Simulation summary

Within r²SCAN+rVV10, the reaction C2H5* → H* + C2H4(g) (β-hydride elimination; the group's β H atom goes to a surface Ga atom that is bonded to its site) at the two atoms of one dimer (As-C2H5 and bare As) on GaAs (001) (beta2(2x4) reconstruction, otherwise clean) (outermost-layer dimer, 2.55 nm² slab cell) is found to have a zero-point correction to the reaction energy (to the separated products) of -0.22 eV. the reaction Rh(Me-amd)(CO)2* → Rh(CH3NC(CH3)NCH2)(CO)2* + H* on Rh(111) (Me-amd: N,N'-dimethylacetamidinate) was studied in rev-vdW-DF2 (remark: this method missed its lab check), where its activation barrier from the adsorbed reactant equals 0.70 eV and its energy of the transition state relative to the gas-phase reactant equals -2.86 eV. the exchange reaction HF + [TeO(OH)5]⁻ ⇌ H2O + [TeOF(OH)4]⁻ in aq. solution was studied in PBE0-D3(BJ)/SMD//B3LYP-D4 with no outer waters (remark: not checked against measurements, and ωB97M-V/SMD's mean absolute error on binding constants is 8.1 log units), where its log10 of the equilibrium constant at 25 °C equals 7.0. Within r²SCAN + Landauer transport, Co at the Σ9 (221)[1-10] symmetric tilt grain boundary in fcc Cu (taking the place of copper atoms, 2.61 solute atoms per square nanometre) (remark: this method missed its lab check on pure metals' clean boundaries; the solute hardly binds there; the solute's site lies off the boundary plane; the functionals differ widely on the added resistance; what a magnetic solute adds depends strongly on the functional; may not be converged) is found to have a specific resistance of one spin channel alone (spin up) of 0.514 fΩ m² and a specific resistance of one spin channel alone (spin down) of 0.713 fΩ m². Within harmonic transition-state theory on optB88-vdW//rev-vdW-DF2, the reaction SiIN(CH3)2* → SiN(CH3)2* + I* on Si/Ti-terminated C54-TiSi2(131) (axes a < b < c) (remark: the same calculation in rev-vdW-DF2 missed its lab check on barriers; a bond is so stretched that an adsorbate may be little more than its pieces; the barrier may be far too high, as the path may not begin at the reactant's lowest pose; the path may not begin at the reactant's pose; the saddle is mainly another motion than the bond's breaking) is found to have a log10 of the forward rate constant in s⁻¹ (200 °C) of -0.1, a log10 of the forward rate constant in s⁻¹ (300 °C) of 2.1 and a log10 of the forward rate constant in s⁻¹ (400 °C) of 3.7. The point defect Ti_Ge in alpha-GeSe (Pnma) was studied in r²SCAN+rVV10 with HSE06 band edges (remark: a charge may not be stable; a further charge may be stable; this method missed its lab check), where its highest stable charge equals 2 e and its lowest stable charge equals -2 e. Within harmonic transition-state theory on optB88-vdW//rev-vdW-DF2, the reaction cyclo[CH2CH2CH2CH2CH2CH2]* → cyclo[CH2CH2CH2CH2CH2CH]* + H* on Mo(321) (remark: the same calculation in rev-vdW-DF2 missed its lab check on barriers) is found to have a log10 of the forward rate constant in s⁻¹ (200 °C) of 7.0, a log10 of the forward rate constant in s⁻¹ (300 °C) of 8.0, a log10 of the forward rate constant in s⁻¹ (400 °C) of 8.8, a log10 of the backward rate constant in s⁻¹ (300 °C, per site at unit coverages) of 1.2 and a log10 of the reaction probability per collision from the gas (300 °C) of -1.1. the decomposition CNH* → CN* + H* over Si-terminated PtSi(011), indexed with b < a < c was studied in RPBE//rev-vdW-DF2 (remark: the saddle is mainly another motion than the bond's breaking), where its activation barrier from the adsorbed reactant equals 0.26 eV. A surface Ti atom (bonded to 5 N, and to Cl of the adsorbate; 0.1 Å above the adsorbate-free surface's top heavy atom) beside reacted ClF3 (split into Cl (on Ti) and 3 × F (on Ti)) on clean TiN(100) (adsorbed at an areal density of 0.86/nm²) was studied in r²SCAN+rVV10 (remark: other products may be lower), where its shortest bond length Ti-N equals 2.12 Å, its longest bond length Ti-N equals 2.23 Å and its bond length Ti-Cl (to the adsorbate) equals 2.29 Å. Br_i diffusion in beta-Si3N4 (P63/m) (path: the lowest for long-range travel along one line, charge +1) was studied in DFT-r2SCAN (remark: not checked against measurements), where its lowest principal value of the saddle's elastic dipole less the ground state's orientation average (positive if it expands the crystal) equals -12.4 eV, its middle principal value of the saddle's elastic dipole less the ground state's orientation average (positive if it expands the crystal) equals -0.2 eV and its highest principal value of the saddle's elastic dipole less the ground state's orientation average (positive if it expands the crystal) equals 6.8 eV. Within ωB97M-V//r²SCAN+rVV10, the reaction O-H* + MoCl5 → O-MoCl4* + HCl on a-HfO2 with a surface OH coverage of 6.7 per nm² (in-plane cell area 1.19 nm²) (remark: not checked against measurements; one patch of a glass that a learned potential made) is found to have a reaction energy (from the separated reactants to the separated products, with the surface annealed) of -2.46 eV. a rearranged form of α-cristobalite SiO2(101) with NH2, after replacing 2.5 NH2 per nm² by Cl (1.63 nm² slab cell) was studied in HSE06//r²SCAN+rVV10 (remark: the surface is metastable, as it has a lower form), where its shift of the vacuum level from the unmodified surface (against the potential deep in the slab) equals 1.25 eV. gaseous Al(acac)2 (name: bis(acetylacetonato)aluminium) was studied in binary-encounter-Bethe (BEB) theory on Hartree-Fock orbitals with an ωB97M-V threshold (remark: not checked against measurements), where its total electron-impact ionization cross section at 50 eV equals 27.6 Å², its total electron-impact ionization cross section at 70 eV equals 29.9 Å², its total electron-impact ionization cross section at 100 eV equals 29.7 Å², its total electron-impact ionization cross section at 200 eV equals 24.3 Å², its total electron-impact ionization cross section at 500 eV equals 14.6 Å² and its total electron-impact ionization cross section at 1000 eV equals 8.91 Å². Within PBE0-D3(BJ), the gas-phase reaction Ti(C5Me5)(NMe2)3 → Ti(C5Me5)H(NMe2)2 + MeN=CH2 (remark: not checked against measurements) is found to have an activation enthalpy at 298 K (one step) of 206.2 kJ/mol and an activation entropy at 298 K and 1 bar (one step) of -18 J/(mol K). CO2 adsorbed on the Ru(10-15) surface precovered with 8.9 × 10^14 O atoms/cm² (slab cell with a surface area of 1.35 nm²) was studied in rev-vdW-DF2 (remark: this method missed its lab check on clean surfaces; the search may have missed a lower arrangement of the layer), where its adsorption energy (negative if bound) equals -0.34 eV. Within r²SCAN on r²SCAN+rVV10 geometries, the reaction Si-N + H2O → Si-OH + H-N of one molecule with one Si-N bond in amorphous Si52N56H16 (a model of Si-rich SiN:H at 13 at.% H concentration) (bond with the minimum transition-state energy among those sampled) (remark: barely checked against measurements; the glass is a bond-switching model; probably about 0.2 eV too low, to judge by coupled cluster on molecules) is found to have an activation barrier (from the molecule's lowest state beside the bond) of 0.42 eV.